DFT results

Formula & System & Theory & Remark & Interatomic distance across the newly formed Mo–H bond in the relaxed product [Å] \\
\hline
TiN(111) with the next layer's N sites all occupied by O, H on one in three O, and the product of MoOF$_{4}$ reacting at O-H* to give O-MoOF$_{3}$* and HF & reaction MoOF3* + H2 → MoHOF2* + HF, supercell area of 0.93 nm² & r²SCAN+rVV10 & the reference surface relaxed to a lower form & 1.69 \\
β-Si3N4(0001) with 6.0 OH and 6.0 NH per nm², carrying the product of O-H* + Mo(PhEt)2 → O-Mo(PhEt)(PhEt·H)* & reaction Mo(PhEt)(PhEt·H)* + H2 → MoH(PhEt)* + PhEt·H2, supercell area of 1.50 nm² & r²SCAN+rVV10 & the reference surface relaxed to a lower form; the slab has a lower form; the surface rearranged as it relaxed & 1.71 \\
hydroxylated monoclinic ZrO2(-111), with 4.5 bridging OH per nm², carrying the product of Mo(C6H6)2 → Mo(C6H6)* + C6H6 & reaction Mo(C6H6)* + H2 → Mo(H2)* + C6H6 (with the co-reactant's H-H bond parted), supercell area of 1.33 nm² & r²SCAN+rVV10 & the precursor's own reaction is doubtful & 1.78 \\
a-Ta$_{2}$O$_{5}$ (4.7 OH/nm²) bearing O-MoO$_{2}$(acac)* formed by O-H* + MoO$_{2}$(acac)2 → O-MoO$_{2}$(acac)* + Hacac & reaction MoO2(acac)* + H2 → MoHO2* + Hacac, supercell area of 1.27 nm² & r²SCAN+rVV10 & one patch of a glass that a learned potential made; the precursor's own reaction is doubtful; the reference surface relaxed to a lower form; the slab has a lower form & 1.71 \\